DFT results

* YF₃(010) [Pnma]/Ba₂TiO₄(10-1) [P2₁/c]: r2SCAN+rVV10 with HSE06 band edges barrier height for holes going from YF₃ to Ba₂TiO₄ -3.19 eV, barrier height for electrons going from Ba₂TiO₄ to YF₃ 1.35 eV
* CH/phosphorene vdW heterojunction: r2SCAN+rVV10 E_b 15.6 meV/Å^2, interlayer spacing 2.82 Å, interfacial dipole shift -0.135 eV
* NaHF₂(11-20) [R-3m]/MoSe₂(0001) [P6₃/mmc] junction: r2SCAN+rVV10 work of interfacial separation 0.212 J/m², shortest interatomic distance across the interface 3.04 Å, interface dipole (ID) -0.0420 eV
* P63/m Nb3Te4(10-10) on I-42d AgInS2(101): r2SCAN+rVV10 shortest interatomic distance across the interface 2.43 Å, interface dipole (ID) -1.91 eV
* Nb(110) [Im-3m]/Al₂O₃(100) [C2/m] junction: r2SCAN+rVV10 shortest interatomic distance across the interface 2.33 Å, interface dipole (ID) 1.55 eV
* Bi(01-12) [R-3m]/CrB(010) [Cmcm] junction: r2SCAN+rVV10 work of interfacial separation 2.56 J/m², shortest interatomic distance across the interface 2.72 Å, work function difference (Bi minus CrB) -0.191 eV
* FeCo(110) [Pm-3m] on MgO(100) [Fm-3m], coincidence cell 2: r2SCAN+rVV10 with HSE06 band edges (remark: this method failed a lab check: a barrier's change between two metals on one substrate) n-SBH 3.32 eV, p-SBH 3.37 eV
* Ni(111) [Fm-3m] on YOF(0001) [R-3m]: r2SCAN+rVV10 with HSE06 band edges (remark: this method failed a lab check: a barrier's change between two metals on one substrate) n-SBH 2.92 eV, p-SBH 3.73 eV
* HfS2 on ZrSeS: r2SCAN+rVV10 with HSE06 band edges (remark: this method failed a lab check: barrier for holes) barrier height for holes going from ZrSeS to HfS₂ 0.636 eV
* P63/mmc Os(0001) on P-4m2 AlInAs2(100) [zincblende (110)]: r2SCAN+rVV10 (remark: this method failed a lab check: work of separation) work of interfacial separation 2.82 J/m²
* Lu₂SiO₅(10-1) [C2/c]/SnO₂(110) [P4₂/mnm]: r2SCAN+rVV10 with HSE06 band edges barrier height for holes going from Lu₂SiO₅ to SnO₂ -0.0640 eV, barrier height for electrons going from SnO₂ to Lu₂SiO₅ 3.60 eV
* Bi(0001)–Ta₂O₅(111) (B-type pentoxide type) interface: r2SCAN+rVV10 with HSE06 band edges n-SBH 0.963 eV
* Pd₂Si(10-10) [P-62m]/Ba₃GeO(010) [Pnma] junction: r2SCAN+rVV10 shortest interatomic distance across the interface 1.64 Å, interface dipole (ID) 2.48 eV
* BaO(100) [Fm-3m]/CuScO₂(11-20) [P6₃/mmc]: r2SCAN+rVV10 with HSE06 band edges barrier height for holes going from BaO to CuScO₂ -0.892 eV, barrier height for electrons going from CuScO₂ to BaO -1.32 eV
* Mo(110) [Im-3m]/MgPdF₆(01-12) [R-3] junction: r2SCAN+rVV10 (remark: this method failed a lab check: work of separation) work of interfacial separation 4.39 J/m²
* Cm ScAl3N4(010) [wurtzite (11-20)] on F-43m GaAs(110): r2SCAN+rVV10 with HSE06 band edges barrier height for holes going from ScAl₃N₄ to GaAs -2.18 eV, barrier height for electrons going from GaAs to ScAl₃N₄ 1.55 eV
* Ta₃Pt/Al₂O₃: r2SCAN with HSE06 band edges (remark: a learned potential made the glass; doubtful) p-SBH 4.38 eV
* Fd-3m HfMo2(100) on I41/amd TiO2(112): r2SCAN+rVV10 with HSE06 band edges (remark: this method failed a lab check: a barrier's change between two metals on one substrate) n-SBH 0.143 eV, p-SBH 3.45 eV
* Ba₂MgO₃ [P-3m1, #164]: TASK computed band gap E_g 3.4 eV
* 1L phosphorene/CuZn(110) interface: r2SCAN+rVV10 with HSE06 band edges (remark: this method failed a lab check: a barrier's change between two contacts, against spectra) n-SBH 0.491 eV, p-SBH 1.03 eV
* R3m GeTe(11-20) on R-3m GeSb2Te4(0001): r2SCAN+rVV10 work of interfacial separation 0.313 J/m², shortest interatomic distance across the interface 3.32 Å, interface dipole (ID) 0.0968 eV
* Cu₁₃Ag₇ (01-4) surface [P1, #1]: r2SCAN meta-GGA specific surface energy 1.2 J/m²
* CuTe(001) [Pmmn]/MgSe(100) [Fm-3m] junction: r2SCAN+rVV10 shortest interatomic distance across the interface 3.71 Å, interface dipole (ID) -0.127 eV
* Cu2SiTe3 [Imm2]: r2SCAN+rVV10 density ρ 5.81 g/cm³, formation energy ΔE_cp relative to the most competing phases 24 meV per atom, cohesive energy 3.52 eV/atom, density of states at the Fermi energy 0.12 per eV per atom [experiment: Cu2SiTe3 (cubic or tetragonal): density 5.47 g/cm³ (300 K)]